DFT results

formula  space group  system  theory  remark  enthalpy of formation [eV/atom]
Mo2RhCo  I4/mmm  -  r2SCAN  -  0.01
Mg3ZnSe4  P-43m  -  r2SCAN  -  -1.30
orthorhombic RhNiY$_{2}$  Pmmn  superlattice with a 2 + 2 repeat  r2SCAN  -  -0.55
monoclinic GaTiZrC  Pm  superlattice with a 2 + 2 repeat  PBEsol  -  -0.76
SrCaRh2O2  P-4m2  1 + 1 superlattice  LAK  doubtful: it includes the strain energy of another functional's geometry  -1.44
monoclinic ordered Nb$_{2}$Se$_{1.5}$S$_{1.5}$  Pm  superlattice with a 1 + 1 repeat  r2SCAN  -  -1.13
hexagonal AuCeSi  P6$_{3}$mc  -  PBEsol  -  -0.74
monoclinic CdTeSe$_{2}$  C2/m  -  HSE06  doubtful: it includes the strain energy of another functional's geometry  -0.24
trigonal Bi$_{2}$Cd$_{2}$NaK  P-3m1  -  PET-OMAD-S (machine-learned potential)  -  -0.26
Y3PAs2  I4/mmm  -  TPSS  doubtful: it includes the strain energy of another functional's geometry  -1.69
rhombohedral Ga$_{4}$AsPSb$_{2}$  R-3m  superlattice with a 2 + 2 repeat  PBEsol  -  -0.02
rhombohedral LaBaNO  R3m  -  AM05  doubtful: it includes the strain energy of another functional's geometry  -2.05
trigonal W$_{2}$VSi$_{3}$C$_{6}$  P3m1  -  r2SCAN  -  0.11
Zn2STe  I-42d  -  r2SCAN  -  -0.74
tetragonal RhIrCr$_{2}$Nb$_{4}$  P4/mmm  superlattice with a 2 + 2 repeat  r2SCAN  -  -0.18
orthorhombic AgCuTh$_{2}$AsPO$_{2}$  Pmm2  superlattice with a 1 + 1 repeat  PBEsol  -  -1.97
trigonal Sn$_{4}$S$_{5}$Se$_{2}$Te  P3m1  -  BEEF-vdW  doubtful: it includes the strain energy of another functional's geometry  -0.31
Co6AlGa  P4/nmm  2 + 2 superlattice  PBEsol  -  -0.15
Mo2RuPtSi2  Pmc2_1, orthorhombic  1 + 1 superlattice  WC  doubtful: it includes the strain energy of another functional's geometry  -0.47
triclinic RbHSO$_{3}$  P-1  -  LDA  doubtful: it includes the strain energy of another functional's geometry  -1.77
monoclinic BiPd$_{2}$Rh$_{2}$La$_{2}$SbAs$_{2}$  P2$_{1}$/m  superlattice with a 2 + 2 repeat  r2SCAN  -  -1.00
LaCd3  Fm-3m  -  HSE06  -  -0.38
tetragonal PdIrLaSb$_{2}$  P4/nmm  -  WC  doubtful: it includes the strain energy of another functional's geometry  -0.83
orthorhombic Ir$_{2}$Ti$_{2}$ZrHf  Pmma  superlattice with a 2 + 2 repeat  PET-OMat-S (machine-learned potential)  -  -0.77
tetragonal V$_{3}$Hf  P4/nmm  -  r2SCAN  -  0.08
Ca3Sr3SeTeS4  P1  1 + 1 superlattice  PBEsol  -  -2.05
tetragonal RhCaGeN  P4/nmm  -  LDA  -  -0.87
tetragonal RhCo$_{4}$  I4/m  -  r2SCAN  -  -0.01
rhombohedral CoCr$_{3}$Nb$_{2}$  R-3m  -  MACE-MPA-0 (machine-learned potential)  -  -0.08
orthorhombic ZrHf$_{2}$N  Cmmm  -  r²SCAN+SOC  doubtful: it includes the strain energy of another functional's geometry  -1.05
hexagonal Ti$_{2}$Sb  P6$_{3}$/mmc  -  SevenNet-0 (machine-learned potential)  -  -0.49
ZrTa3AlSn  Aem2  1 + 1 superlattice  r2SCAN  -  -0.06